Simulation summary

## inward diffusion of O at the Si/Ti-terminated C54-TiSi2(131) surface, axes a < b < c, 1.4 O atoms/nm², from its most stable site up to 2.15 Å deep to that 2.15 to 4.3 Å deep
r²SCAN+rVV10 on rescaled rev-vdW-DF2 geometries results
remark: not checked against measurements; run without spin, though it may be magnetic; a lower route may have been missed; not the effective barrier, as the route passes a lower minimum that would trap the atom
energy of the saddle point relative to the starting site, without zero-point energy: 1.07 eV

## hydroxylated α-cristobalite SiO$_{2}$(101) (single silanols, 4.9 OH/nm²), reaction O-ZrI3* + H2O → O-ZrI2(OH)* + HI (co-reactant's ligand exchange; following O-H* + ZrI4 → O-ZrI3* + HI; the grafted Zr is bonded to one O and one OH of the surface), calculated in a cell of 1.63 square nanometers
r²SCAN+rVV10 results
top of the slab's occupied states referenced to vacuum after the step once any gaseous product has left: -6.87 eV
slab ε$_{LUMO}$ referenced to the vacuum level (after the step, any evolved gas removed): -3.46 eV
change in outward dipole moment per cell from the pre-reaction to the post-reaction surface (any gaseous product removed): 0.19 e Å

## hydroxylated α-Al$_{2}$O$_{3}$(0001) with a bridging OH density of 15.3 nm⁻², band of the bend of OH bonded to two Al (the 2nd highest in wavenumber of 3 such; 2 modes per cell) at the reacting site before the step O-H* + Si(nPr)Cl3 → O-Si(nPr)Cl2* + HCl, cell covering 1.4 square nanometres
r²SCAN+rVV10 results
remark: such values missed their lab check in r2SCAN+rVV10; less sure, as it couples to atoms that were held
intensity-weighted mean harmonic frequency: 807 1/cm
ω$_{harm}$ (D in place of H): 636 1/cm

## monoclinic gallium oxide, $\mathrm{V_{O}}$-$\mathrm{Ca_{Ga}}$ associate, charge +3, spin 1, on the Ga site with 4 O at a mean 1.84 Å and the O site with 3 Ga at a mean 1.91 Å, about C1 symmetry, nucleus: Ga with 6 O at 1.92 to 2.07 Å, 2.07 Å from the atom with the most spin, mean of 2 alike
hybrid DFT (HSE06) results
Voronoi spin population of the atom: -0.006 electrons
l = 0 projected spin population in the atom's PAW sphere: -0.003 electrons
PAW-sphere p spin population of the atom: -0.005 electrons

## CHF3 adsorbed on bare bixbyite Y2O3(111), coverage 0.52 per nm², intact
ωB97M-V//r²SCAN+rVV10 results
remark: not checked against measurements
E$_{ad}$ (negative values indicate attraction to the surface): -0.78 eV

## gas-phase dissociative electron capture by WOCl$_{4}$(py) giving WOCl$_{3}$(py)⁻ and atomic Cl, py: pyridine
r²SCAN-D4//ωB97X-D3(BJ) results
remark: not checked against measurements
thermodynamic threshold energy at 0 K: 0.57 eV

## partially F-terminated AlN(0001) (three F to every four top Al atoms), surface F atom (bonded to Al; 0.3 Å below the adsorbate-free surface's top heavy atom) beside intact adsorbed CO, adsorbed at a surface density of 1.00 × 10¹⁴ per cm²
HSE06 ΔSCF on r²SCAN+rVV10 geometries results
remark: its lab check passed, but had no case like this; the slab has an unscreened polarization field; the slab's own field lowers the top's lines by roughly 0.55 eV against the substrate's; a bond of the surface opens
binding energy E$_{b}$ of the fluorine 1s level with respect to the vacuum level of the surface without adsorbates (calibrated to one measured line): 691.05 eV

## an N dangling bond (backed by three Ga) near the interface of Si3N4 on GaN(1-100), 1.1 Å into the GaN from interface 2
hybrid DFT (HSE06) results
remark: one site in one model; this method missed its lab check
a$_{iso}$ (14N, atom with the most spin, q = 0): 35.5 MHz

## amorphous gallium zinc oxide with an atomic Ga:Zn ratio of 1:1, O atom (bonded to 1 Ga and 3 Zn at 1.84 to 2.24 Å), sample 4, generated by quenching, no defect introduced
DFT (r2SCAN) results
remark: such values missed their lab check; a learned potential made the glass; the sign means little, as η is near 1
¹⁷O quadrupole coupling constant (C_Q): 3.25 MHz
EFG tensor asymmetry: 0.92

## hydroxylated hexagonal La$_{2}$O$_{3}$(0001) (10.0 OH/nm²), F atom (bonded to 3 La of the surface) of reacted F2 (split into 2 × F (on La)), adsorbed at a surface density of 0.83 × 10¹⁴ per cm²
PBEsol ΔSCF on r²SCAN+rVV10 geometries results
remark: not checked against measurements; one of several forms of this termination; the surface is metastable, as it has a lower form; other products may be lower; a little less sure, as it converged slowly
ΔBE(F 1s) vs. F bonded to F in F$_{2}$(g): -9.35 eV

## aluminum arsenide (F$\bar{4}$3m), compressive loading in the [111] direction, uniaxial stress state
HSE06 on r²SCAN geometries results
remark: not checked against measurements; a rough estimate, from a coarse k-mesh; in r2SCAN an instability sets in before the peak
theoretical compressive strength estimated at the r2SCAN peak-stress strain: 25.8 GPa

## reaction Al(C2H5)* + H* → Al* + C2H6* on Al/Cu-terminated θ-CuAl2(101)
rev-vdW-DF2 results
remark: this method puts whole depositions too far uphill
reaction energy for separately adsorbed reactants and products: -0.12 eV

## InAlP2 (P-4m2) with Zn on 6.25% of the In sites (6.8×10²⁰ cm⁻³), ordered alloy, periodic array of neutral dopants, at the undoped r2SCAN lattice, no spin-orbit coupling
DFT (r2SCAN) results
remark: not checked against measurements
no. of itinerant holes per dopant atom: 1

## Si vacancy with added 2 H near the interface of pseudomorphic Si0.75Ge0.25 on Si(001), z = 3.4 Å into Si$_{0.75}$Ge$_{0.25}$, with z = 0 at interface 1
HISS results
remark: one site in one model; the same calculation in HSE06 missed its lab check
0/-1 trap level above the Si$_{0.75}$Ge$_{0.25}$ valence band edge: 0.90 eV

## 4H-silicon carbide (P6$_{3}$mc), $\mathrm{Rh_{i}}$ center, 4H polytype, charge 0, spin 1/2, about C1 symmetry, nucleus: Si with 4 C at 1.78 to 1.89 Å, 5.3 Å from the atom with the most spin
hybrid DFT (HSE06) results
remark: the isotropic part lacks core polarization
weakest principal silicon-29 hyperfine coupling: -16.6 MHz
²⁹Si principal hyperfine coupling constant (intermediate in magnitude): -16.7 MHz
silicon-29 hyperfine interaction along the principal axis of strongest coupling: -24.3 MHz

## rhombohedral perovskite lanthanum aluminate, $\mathrm{Mn_{i}}$ center, lowest-energy state along the hop path
DFT (r2SCAN) results
remark: rough, as the host's stress is far from linear; a rival form or path lies close; not checked against measurements
relaxation volume in charge state 0: 13.1 Å3